First-principles data

Q: What does r2SCAN give for Mg4In2Sn3 [P-1]?
A: The unscreened plasma energy of free electrons is 6.64 eV, the least unscreened plasma energy over polarisations is 6.18 eV, the lowest plasmon is 12.32 eV, the plasmonic quality −ε1/ε2 at 633 nm is 1.3, the sunlight absorbed by an opaque piece is 17 % and the daylight through a 10 nm film is 13 %.

Task: estimate the r²SCAN+rVV10 result for H2 Te2 Ti1 [#12].
Answer: unscreened plasma energy of free electrons 2.28 eV, least unscreened plasma energy over polarisations 0.11 eV, lowest plasmon 16.02 eV, sunlight absorbed by an opaque piece 63 %, daylight through a 10 nm film 60 % and width of hyperbolic range 0.13 eV

Task: estimate the r2SCAN result for Ca5 Zn1 [#123].
Answer: unscreened plasma energy of free electrons 4.07 eV, least unscreened plasma energy over polarisations 3.85 eV, lowest plasmon 3.96 eV, width of clear window above plasmon 0.00 eV, plasmonic quality −ε1/ε2 at 633 nm 2.0 and sunlight absorbed by an opaque piece 26 %

Task: estimate the r2SCAN result for Cd1 Ge1 Na1 [#44].
Answer: unscreened plasma energy of free electrons 3.25 eV, least unscreened plasma energy over polarisations 2.97 eV, lowest plasmon 11.41 eV, interband onset 0.40 eV, sunlight absorbed by an opaque piece 52 % and daylight through a 10 nm film 20 %

Q: What does r2SCAN give for HfAgAuIn [F-43m]?
A: The unscreened plasma energy of free electrons is 5.25 eV, the lowest plasmon is 12.42 eV, the interband onset is 0.40 eV, the sunlight absorbed by an opaque piece is 45 %, the daylight through a 10 nm film is 21 % and the mean interband ε2 from 800 to 2500 nm is 16.

Task: estimate the r2SCAN result for As1 C2 Ge1 Mn4 [#187].
Answer: unscreened plasma energy of free electrons 3.10 eV, least unscreened plasma energy over polarisations 2.55 eV, lowest plasmon 16.37 eV, sunlight absorbed by an opaque piece 44 %, daylight through a 10 nm film 22 % and width of hyperbolic range 0.00 eV

Q: What does r2SCAN give for Ga3 Pt2 Sr4 [#12]?
A: The unscreened plasma energy of free electrons is 2.95 eV, the least unscreened plasma energy over polarisations is 2.27 eV, the lowest plasmon is 11.13 eV, the plasmonic quality −ε1/ε2 at 633 nm is 0.63, the sunlight absorbed by an opaque piece is 41 % and the daylight through a 10 nm film is 40 %.

Q: What does r2SCAN give for Hf2TiNbC4 [P2/m]?
A: The unscreened plasma energy of free electrons is 5.24 eV, the lowest plasmon is 22.17 eV, the sunlight absorbed by an opaque piece is 53 %, the daylight through a 10 nm film is 31 %, the width of hyperbolic range is 0.00 eV and the mean interband ε2 from 800 to 2500 nm is 7.1.

Q: What does r²SCAN+rVV10 give for Ir1 Sb2 Sr1 [#63]?
A: The unscreened plasma energy of free electrons is 3.55 eV, the least unscreened plasma energy over polarisations is 2.50 eV, the lowest plasmon is 15.48 eV, the sunlight absorbed by an opaque piece is 47 %, the daylight through a 10 nm film is 34 % and the width of hyperbolic range is 0.00 eV.

Q: What does r2SCAN give for Au1 Ba2 Pd6 Si1 [#12]?
A: The unscreened plasma energy of free electrons is 3.25 eV, the least unscreened plasma energy over polarisations is 2.78 eV, the sunlight absorbed by an opaque piece is 49 %, the daylight through a 10 nm film is 26 %, the width of hyperbolic range is 0.00 eV and the mean interband ε2 from 800 to 2500 nm is 19.

Q: What does r2SCAN give for Al2 La5 Sn5 [#12]?
A: The unscreened plasma energy of free electrons is 2.27 eV, the least unscreened plasma energy over polarisations is 2.11 eV, the lowest plasmon is 12.97 eV, the sunlight absorbed by an opaque piece is 47 %, the daylight through a 10 nm film is 27 % and the width of hyperbolic range is 0.00 eV.

Task: estimate the r2SCAN result for Au1 Ca8 In2 [#12].
Answer: unscreened plasma energy of free electrons 1.91 eV, least unscreened plasma energy over polarisations 1.65 eV, lowest plasmon 10.40 eV, plasmonic quality −ε1/ε2 at 633 nm 0.59, sunlight absorbed by an opaque piece 41 % and daylight through a 10 nm film 38 %

Q: What does r2SCAN give for Pd2 Sc1 Zr1 [#123]?
A: The unscreened plasma energy of free electrons is 5.99 eV, the least unscreened plasma energy over polarisations is 5.78 eV, the lowest plasmon is 11.31 eV, the plasmonic quality −ε1/ε2 at 633 nm is 1.1, the sunlight absorbed by an opaque piece is 37 % and the daylight through a 10 nm film is 58 %.

Task: estimate the r2SCAN result for Ca2AgZn4Ge3 [P-4m2].
Answer: unscreened plasma energy of free electrons 4.42 eV, least unscreened plasma energy over polarisations 2.74 eV, lowest plasmon 13.55 eV, sunlight absorbed by an opaque piece 46 %, daylight through a 10 nm film 24 % and width of hyperbolic range 0.20 eV

Task: estimate the r2SCAN result for In2 Lu1 Sn1 [#123].
Answer: unscreened plasma energy of free electrons 7.07 eV, least unscreened plasma energy over polarisations 6.94 eV, lowest plasmon 12.77 eV, plasmonic quality −ε1/ε2 at 633 nm 0.56, sunlight absorbed by an opaque piece 25 % and daylight through a 10 nm film 16 %

Q: What does r2SCAN give for As4 Ca1 Y2 Zr1 [#10]?
A: The unscreened plasma energy of free electrons is 2.04 eV, the least unscreened plasma energy over polarisations is 1.98 eV, the lowest plasmon is 16.51 eV, the sunlight absorbed by an opaque piece is 60 %, the daylight through a 10 nm film is 34 % and the width of hyperbolic range is 0.00 eV.